According to hybrid DFT (HSE06), RuO4 in I-43m has a calculated Eg (direct) of 3.50 eV.

At the hybrid DFT (HSE06) level, CoBO3 in R-3c shows a calculated Eg (direct) of 3.34 eV.

At the r²SCANh level, MoTeO6 in R-3 shows a calculated Eg (direct) of 3.29 eV, a calculated density of 5.53 g cm⁻³ and a formation energy ΔEcp relative to the most competing phases of 63 meV atom⁻¹.

According to HSEsol, AgHgVO4 (silver mercury vanadium oxide) in C2/c has a calculated Eg (direct) of 3.00 eV, a calculated band gap in the presence of spin-orbit coupling of 2.97 eV, a calculated density of 6.96 g cm⁻³ and a formation energy ΔEcp relative to the most competing phases of -13 meV atom⁻¹.

At the HSE06+D3 level, SnGeN2 in I-42d shows a calculated Eg (direct) of 1.04 eV, a calculated band gap in the presence of spin-orbit coupling of 0.35 eV, a calculated density of 6.59 g cm⁻³ and a formation energy ΔEcp relative to the most competing phases of 446 meV atom⁻¹.

According to hybrid DFT (HSE06), SnSi2O5 in P2_1/c has a calculated Eg (direct) of 4.61 eV, a calculated band gap in the presence of spin-orbit coupling of 4.43 eV, a calculated density of 2.67 g cm⁻³ and a formation energy ΔEcp relative to the most competing phases of 37 meV atom⁻¹.

According to r²SCAN+rVV10, K6Pd3Br4Cl8 in Amm2 has a calculated Eg (direct) of 1.37 eV.

At the hybrid DFT (HSE06) level, Mg2Be8C5 (magnesium beryllium carbide) in I4/mmm shows a calculated Eg (direct) of 1.92 eV.

According to hybrid DFT (HSE06), Li2ZnGaAlS5 in C222 has a calculated Eg (direct) of 4.06 eV.

According to HSEsol, Na3Ca12Bi4Se3Br9 in Pm-3n has a calculated Eg (direct) of 2.23 eV, a calculated density of 4.21 g cm⁻³ and a formation energy ΔEcp relative to the most competing phases of 41 meV atom⁻¹.

At the hybrid DFT (HSE06) level, Yb5Te4S in R-3m shows a calculated Eg (direct) of 1.25 eV.

At the hybrid DFT (HSE06) level, In3Se3S in P-3m1 shows a calculated Eg (direct) of 0.78 eV and a calculated band gap in the presence of spin-orbit coupling of 0.61 eV.

According to hybrid DFT (HSE06), Bi8In3IrTa3SbO28 in P1 has a calculated Eg (direct) of 2.31 eV, a calculated band gap in the presence of spin-orbit coupling of 1.78 eV, a calculated density of 8.83 g cm⁻³ and a formation energy ΔEcp relative to the most competing phases of 22 meV atom⁻¹.

According to hybrid DFT (HSE06), MgInAl2AsSe4 in P1 has a calculated Eg (direct) of 2.79 eV and a calculated band gap in the presence of spin-orbit coupling of 2.70 eV.

According to hybrid DFT (HSE06), PbCrO4 in I41/amd has a calculated Eg (direct) of 2.85 eV and a calculated band gap in the presence of spin-orbit coupling of 2.74 eV. When PbCrO4 (P21/c) is measured, the band gap is 2.3 eV.

At the hybrid DFT (HSE06) level, CsTl3Mo2O8 (cesium thallium molybdenum oxide) in P-3m1 shows a calculated Eg (direct) of 4.12 eV.